Calculated properties

- Ta2MoWIr6Co6 (Imm2): DFT-PBEsol heat of formation -0.3 eV atom⁻¹
- L21 AlCo<sub>2</sub>Ti, Cu<sub>Co</sub> center, 1 of 16 replaced: DFT-r2SCAN density of states N(E) averaged over approximately E<sub>F</sub> ± 0.4 eV 0.355 states/eV per atom, net magnetic moment of the simulation cell (spin only) 10 Bohr magnetons, largest local magnetic moment (spin contribution) 1.035 Bohr magnetons
- monoclinic ordered Rb<sub>0.2</sub>Na<sub>0.8</sub>I (C2/m, #12), neutral V<sub>I</sub> center (next to 4 Na and 2 Rb), 30-atom host supercell: DFT (LDA) (remark: doubtful: the moment doesn't fit the electron count, so bands are partly filled on this k-mesh) net magnetic moment of the simulation cell (spin only) 0.750 Bohr magnetons, largest local magnetic moment (spin contribution) 0.169 Bohr magnetons
- geikielite (TiMgO<sub>3</sub>), Mn<sub>Mg</sub> center, 1 of 8 replaced: sX-LDA theoretical maximum bandgap in the neighbourhood of the Fermi energy 4.274 eV, theoretical E<sub>gap</sub> (HOMO-LUMO) 4.274 eV, net magnetic moment of the simulation cell (spin only) 5 Bohr magnetons, largest local magnetic moment (spin contribution) 4.665 Bohr magnetons [experiment: undoped TiMgO3 (R-3): band gap 3.7 eV (298 K)]
- monoclinic ordered MoSi<sub>0.5</sub>Ge<sub>1.5</sub> (Cm, #8), (010) slab, slab thickness = 9.8 Å: DFT-HSE06 density of states N(E) averaged over approximately E<sub>F</sub> ± 0.2 eV 0.393 states/eV per atom
- orthorhombic Al<sub>2</sub>NiLu (Cmcm, #63), (001) slab, slab thickness = 16.9 Å: BLYP (remark: doubtful: it includes the strain energy of another functional's geometry) surface formation energy 1.4 J m⁻²
- monoclinic Ga<sub>2</sub>MnS<sub>2</sub>Se<sub>2</sub> (C2, #5): DFT-HSE06 theoretical maximum bandgap in the neighbourhood of the Fermi energy 2.791 eV, theoretical E<sub>gap</sub> (HOMO-LUMO) 2.791 eV, largest local magnetic moment (spin contribution) 4.458 Bohr magnetons
- tetragonal Cu<sub>2</sub>AgPt<sub>9</sub> (P4/mmm, #123), Pb<sub>Ag</sub> center, 1 of 4 replaced: r2SCAN+SOC (remark: doubtful: it includes the strain energy of another functional's geometry) ΔE<sub>sub</sub> 0.1 eV
- tetragonal AlGa<sub>2</sub>MgCa (I-4m2, #119), (100) slab, slab thickness = 8.5 Å: r2SCAN+rVV10 (remark: doubtful) density of states N(E) averaged over approximately E<sub>F</sub> ± 0.2 eV 0.366 states/eV per atom
- orthorhombic ordered Co<sub>2</sub>WSi<sub>1.5</sub>Ge<sub>0.5</sub> (Amm2, #38): DFT-PBEsol theoretical band gap 0.0 eV
- In4N2PSb (Amm2), Sn substituting for Sb, 1 in 4: DFT-r2SCAN lattice constant a 3.785 Å, unit-cell parameter b 7.947 Å, c-axis length 11.64 Å, average of the 4 shortest interatomic distances from the doping site 2.819 Å, relative change in volume per atom -0.910 %
- Ta2Co3Cu3 (Cm): DFT-PBEsol elastic-constant Debye temperature T<sub>D</sub> 388.5 K
- ScFe4P2 (P42/mnm), (001) surface, 8.8 Å film: HISS density of states N(E) averaged over approximately E<sub>F</sub> ± 0.2 eV 0.206 states/eV per atom, spin polarisation near the Fermi level -48.75 %, largest local magnetic moment (spin contribution) 2.997 Bohr magnetons
- Tl3AsSe3 (R3m): DFT-PBEsol theoretical maximum bandgap in the neighbourhood of the Fermi energy 0.284 eV, theoretical E<sub>gap</sub> (HOMO-LUMO) 0.284 eV [experiment: band gap 1.3 eV]
- Sb<sub>3</sub>AsS<sub>6</sub>, neutral As<sub>Sb</sub> center (3-fold site) in a sheet, 40-atom host supercell: DFT-r2SCAN (remark: doubtful) electron affinity 4.4 eV
- tetragonal Rh<sub>3</sub>Mn<sub>2</sub>Mg (P4/mmm, #123): DFT-PBEsol density of states N(E) averaged over approximately E<sub>F</sub> ± 0.4 eV 0.786 states/eV per atom, spin polarisation near the Fermi level 67.25 %, largest local magnetic moment (spin contribution) 3.242 Bohr magnetons